First-principles data

InGaZnO4 in a low-density amorphous state at 4.75 g/cm³, O atom (bonded to 1 In, 1 Ga and 1 Zn; 2.80 Å from the defect) at interstitial H (charge -1; as H on metal; nearest metals Ga at 1.6 Å, In at 2.9 Å, Zn at 2.9 Å, In at 3.1 Å and Zn at 3.1 Å)
functional: HSE06 on r2SCAN geometries
remark: such values missed their lab check; a learned potential made the glass; the structure isn't a minimum in HSE06; usually not the lowest form at this charge; includes a lasting rearrangement of the glass
oxygen-17 quadrupolar coupling C_Q: 5.45 MHz